Simulation summary

Hg2Cd3S4Cl2 (Cm, #8); r2SCAN+rVV10; calculated VBM–CBM gap 1.17 eV
KMnO2 (C2/m, #12); r2SCAN+U+rVV10; calculated VBM–CBM gap 2.45 eV
CsTaTe3 (P63mc, #186); hybrid DFT (HSE06); calculated VBM–CBM gap 0.00 eV
U5Si3O (P63/mcm, #193); DFT (r2SCAN); calculated VBM–CBM gap 0.00 eV